WOF2 on W(110)
functional: RPBE//rev-vdW-DF2
remark: the same calculation in rev-vdW-DF2 missed its lab check on binding energies
harmonic free energy of adsorption at 10 Pa and 200 °C: -2.22 eV
harmonic free energy of adsorption at 10 Pa and 300 °C: -1.94 eV
harmonic free energy of adsorption at 10 Pa and 400 °C: -1.66 eV

gaseous Hf(SH)3, name: tris(sulfanyl)hafnium
functional: r2SCAN-D4//ωB97X-D3(BJ)
remark: not checked against measurements
vertical ionization potential: 7.38 eV
adiabatic ionization potential: 6.95 eV
EA (vertical): 0.98 eV
adiabatic electron affinity (rearranged anion): 3.47 eV
anion VDE (rearranged anion structure): 4.42 eV